First-principles data

Formula, Space group, System, Theory, Result
rhombohedral ScBiSbInO₆, R3, external pressure of 4 GPa, DD-PBE0, calculated min. direct gap 4.370 eV
tetragonal La₅ScIn₂N₂, I4/mmm, -, PET-OMat-S (machine-learned potential), polycrystalline shear modulus in the Voigt-Reuss-Hill approximation 43.36 GPa; polycrystalline Young's modulus (Hill) 107.3 GPa; highest Γ-point phonon frequency of the simulation cell 375.8 cm-1; Poisson's ratio from the Hill-averaged bulk and shear moduli 0.237; polycrystalline longitudinal sound velocity 4.406 km/s; transverse elastic wave velocity in the polycrystal 2.587 km/s